Simulation summary

formula & space group & case & theory & result \\
\hline
LiMgSbO$_4$ & Imma & without spin polarization & r2SCAN+rVV10 & theoretical density 4.60 g/cm³; atomisation energy per atom 4.71 eV/atom \\
Ta4Mn3Os & Pmmm & - & r²SCAN & net magnetization 0.00 μB per atom \\